Computed values

crystal & case & functional & remark & log10 of the rate constant in s⁻¹ for reaction from the adsorbed state at 25 °C & log10 of the rate constant in s⁻¹ for reaction from the adsorbed state at 250 °C & log10 of the rate constant in s⁻¹ for reaction from the adsorbed state at 600 °C \\
\hline
(101)-oriented SiO$_{2}$ in the alpha-cristobalite phase with 4.9 surface Cl atoms per nm² & etch step (*O)SiCl3 + HCl(g) + H2O(g) → *OH + H2O(g) + SiCl4(g) (HCl breaking the last Si-O back bond, with H2O as the proton's relay; once the site has reacted with 2 HCl), simulation cell of 1.63 nm² & transition-state theory on HSE06-D3(BJ)//r²SCAN+rVV10 with a ωB97M-V cluster correction & r2SCAN+rVV10 missed its lab check on barriers & -17.4 & -5.4 & 0.8 \\